The reaction [C6H5O]* + Ru(EtCp)2 → EtCp* + [C6H5O]Ru(EtCp) (Ru(EtCp)2 = bis(ethylcyclopentadienyl)ruthenium) at a full inhibitor layer of phenol (bound by phenol + OH* → C6H5O* + H2O; 4.1 per nm²), less one molecule per cell, on amorphous SiO₂ with 4.1 OH/nm² (1.45 nm² periodic slab, gas held at 10 Pa) was studied in transition-state theory on optB88-vdW//r²SCAN+rVV10 (remark: not checked against measurements; from a constrained structure, not a true saddle; one patch of a glass that a learned potential made; the final products' energy is unknown; the slab has a lower form; with estimated vibrations), where its common logarithm of the net per-site reaction rate in s⁻¹ at 150 °C, competition from other reactions ignored equals -44.9, its common logarithm of the net per-site reaction rate in s⁻¹ at 250 °C, competition from other reactions ignored equals -37.0 and its common logarithm of the net per-site reaction rate in s⁻¹ at 350 °C, competition from other reactions ignored equals -31.6.
Within r²SCAN+rVV10, the reaction Ru(tmm)(CO)3 → RuC7H6O3* (in which the surface's O-H bond parts; Ru(tmm)(CO)3 = tricarbonyl(trimethylenemethane)ruthenium) at a full inhibitor layer of (dimethylamino)trimethylsilane (bound by SiMe3(NMe2) + H* → SiC3H9* + C2H7N; 3.1 per nm²) on hydroxylated monoclinic HfO2(-111), with 2.3 terminal OH and 2.3 bridging OH per nm² (1.31 nm² cell) is found to have a Bader atomic charge of the O atom taking part in the reaction, at the transition state of -1.24 e, a Bader atomic charge of the H atom taking part in the reaction, at the transition state of 0.64 e and a Bader atomic charge of the C atom taking part in the reaction, at the transition state of 1.16 e.
Within transition-state theory on rev-vdW-DF2//r²SCAN+rVV10, the reaction [C6H5N]H* + Y(MeCp)3 → [C6H5N]Y(MeCp)2* + MeCpH (Y(MeCp)3 = tris(methylcyclopentadienyl)yttrium) at a full inhibitor layer of aniline (bound by aniline → C6H6N* + ½ H2; 4.5 per nm²), less one molecule per cell, on TiN (100), bare (1.78 nm² periodic slab, gas held at 10 Pa) (remark: not checked against measurements; from a constrained structure, not a true saddle; with estimated vibrations) is found to have a log10 k_fwd (k_fwd in s⁻¹, adsorbed reactant) at 250 °C of -24.7.
Within r²SCAN+rVV10, the reaction RuO4 → RuO4* (between the inhibitors) at a full inhibitor layer of butyltrihydroxysilane (bound by Si(nBu)(OH)3 → SiC4H11O3* + ½ H2; 5.4 per nm²), less one molecule per cell, on bare Cu(111) surface (slab cell with a surface area of 1.48 nm²) (remark: not checked against measurements; the inhibitors move aside, over an unknown barrier; the reference layer relaxed to a lower form; the top may be a constrained point on the way into the layer) is found to have a TS energy relative to separated reactants of -0.63 eV and a barrier height measured from the adsorbed state of 0.17 eV.
Within HSE06-D3(BJ)//r²SCAN+rVV10, the reaction RuH(chd)(CO)2* + H2 → RuH(chd)(CO)(H2)* + CO on Si(100)-(2×1), with one H on each dimer atom, carrying the product of Ru(chd)(CO)3 → Ru(chd)(CO)2* + CO (slab cell with a surface area of 1.18 nm²) (remark: not checked against measurements; an unconfirmed saddle; other bonds change too; the saddle may be that of another motion) is found to have a barrier height measured from the adsorbed state of 1.69 eV and a TS energy relative to separated reactants of 1.61 eV.
The reaction C4H7O* + H2O → C4H8O + OH* at a full inhibitor layer of butanoic acid (bound by nPrCOOH → C4H7O* + O* + ½ H2; 4.0 per nm²) on bare W(110) surface (slab cell with a surface area of 1.48 nm²) was studied in rev-vdW-DF2//r²SCAN+rVV10 (remark: r2SCAN+rVV10 missed its lab check on layers' densities and losses), where its barrier height measured from the adsorbed state equals 0.44 eV, its TS energy relative to separated reactants equals 0.06 eV, its reaction energy from the separated reactants to the adsorbed products equals -1.06 eV, its overall reaction energy, separated reactants to separated products equals 0.77 eV and its reaction energy for desorption of the gaseous product equals 1.83 eV.
TiBr4 adsorbed on a full inhibitor layer of butanethiol (bound by BuSH → C4H9S* + ½ H2; 5.7 per nm²) on bare Ru(0001) surface (slab cell with a surface area of 1.57 nm²) was studied in rev-vdW-DF2//r²SCAN+rVV10 (remark: not checked against measurements), where its adsorption energy for molecular (undissociated) adsorption, negative if favourable equals -0.65 eV.
Ethanol adsorbed on Co native oxide surface model: wurtzite CoO(0001), 5.7 OH/nm², all bridging (slab cell with a surface area of 1.40 nm²) was studied in transition-state theory on optB88-vdW//r²SCAN+rVV10 (remark: not checked against measurements; includes a rearrangement of the surface; this method nearly closes the oxide's gap), where its kB T² d ln k_des/dT for molecular desorption at 250 °C equals 1.11 eV, its log10 of the rate constant for non-dissociative desorption in s⁻¹ at 150 °C equals 3.4, its log10 of the rate constant for non-dissociative desorption in s⁻¹ at 250 °C equals 5.9, its log10 of the rate constant for non-dissociative desorption in s⁻¹ at 350 °C equals 7.7 and its log10 of the rate constant for non-dissociative desorption in s⁻¹ at 450 °C equals 8.9.
Within optB88-vdW//r²SCAN+rVV10, the reaction Mo(cht)(CO)3 → C10H7MoO3* + H* (by C-H scission, on the surface's metal atoms; Mo(cht)(CO)3 = tricarbonyl(cycloheptatriene)molybdenum) on bare cubic TaN(100), distorted (1.54 nm² cell) (remark: not checked against measurements; its electronic state is in doubt; the ideal slab's distortion is peculiar to this cell) is found to have a reaction energy from the separated reactants to the adsorbed products of -3.45 eV.
Within rev-vdW-DF2//r²SCAN+rVV10, the reaction [C5H4N]* + MoF6 → F* + [C5H4N]MoF5* at a full inhibitor layer of pyridine (bound by pyridine → C5H4N* + ½ H2; 4.6 per nm²) on bare Mo(110) surface (slab cell with a surface area of 1.54 nm²) (remark: not checked against measurements; from a constrained structure, not a true saddle) is found to have a TS energy relative to separated reactants of -0.20 eV.
Within transition-state theory on optB88-vdW//r²SCAN+rVV10, H2O adsorbed on a full inhibitor layer of butylphosphonic acid (bound by BuPO3H2 → PC4H10O3* + ½ H2; 5.4 per nm²) on bare Co(0001) surface (1.47 nm² periodic slab, gas held at 10 Pa) (remark: r2SCAN+rVV10 missed its lab check on layers' densities and losses) is found to have a log10 of the equilibrium fractional coverage by the intact molecule at 250 °C, ignoring reactions of -13.3.
Within r²SCAN+rVV10, the reaction N-H* + Ir(MeCp)(chd) → N-Ir(MeCp)(chd·H)* (Ir(MeCp)(chd) = (1,3-cyclohexadiene)(methylcyclopentadienyl)iridium) on amorphous Si3N4 with 4.3 NH2 and 4.3 NH per nm² (1.16 nm² cell) (remark: this method missed its lab check on barriers; its edge-sharing tetrahedra may be unusually reactive; one patch of a glass that a learned potential made; the saddle may be that of another motion; the slab has a lower form) is found to have a barrier height measured from the adsorbed state of 2.13 eV and a TS energy relative to separated reactants of 1.19 eV.
The reaction RuO4 → RuO3* + O* on bare Rh(111) (0.99 nm² cell) was studied in rev-vdW-DF2//r²SCAN+rVV10 (remark: r2SCAN+rVV10 missed its lab check on barriers; a bond of the adsorbed molecule is much longer than in the gas; a higher saddle may lie on the way; a lower path may exist; its electronic state is in doubt; r2SCAN+rVV10's magnetism here may be an artefact), where its barrier height measured from the adsorbed state equals 0.03 eV.
Within transition-state theory on optB88-vdW//r²SCAN+rVV10 (no better than guessing on published processes), the initial uptake of tricarbonyl(2,3-dimethylbutadiene)ruthenium with no inhibitor on bare Ru(0001) compared with amorphous Si₃N₄ with 4.3 F and 4.3 NH per nm² (partial pressure of the precursor: 10 Pa) (remark: r2SCAN+rVV10 missed its lab check on sticking probabilities; first steps on ideal surfaces, not a film's selectivity; one patch of a glass that a learned potential made; the slab has a lower form; this approach missed its lab check on selectivity; uptake on Ru(0001) may be too high; uptake on fluorinated Si3N4 may be too high) is found to have a log10 of the adsorption rate ratio Ru(0001)/fluorinated Si₃N₄ at 150 °C of 14.6, a log10 of the adsorption rate ratio Ru(0001)/fluorinated Si₃N₄ at 250 °C of 12.7 and a log10 of the adsorption rate ratio Ru(0001)/fluorinated Si₃N₄ at 350 °C of 11.4.